DFT results

Formula; Symmetry; Theory; Compression modulus [GPa]
Ba2UCoS6; Fm-3m; SevenNet-l3i5 (machine-learned potential); 62
Y2PbC; P63/mmc; DFT (PBEsol); 80
Li8SF6; R-3; PET-MAD-S 1.6+D3(BJ) (machine-learned potential); 51
YScTl2Se4; P2/m; PET-OMat-S (machine-learned potential); 40
Pd7Pb; Fm-3m; GFN1-xTB (tight binding); 142
LaPdAl; C2/m; DFT (PBEsol); 74
V2RhNi8; C2/m; MACE-MPA-0 (machine-learned potential); 213
CoNiAlSi2; Pm; SevenNet-0 (machine-learned potential); 136
RbSrSb; P63/mmc; DFT (r2SCAN); 26
Al4BN4As; R3m; MACE-MPA-0 (machine-learned potential); 133
CsRbIrCl4Br2; I-4m2; PET-OMat-S (machine-learned potential); 10
Mg3Cd2ZnSe6; P-4m2; PET-MAD-S 1.6 (machine-learned potential); 50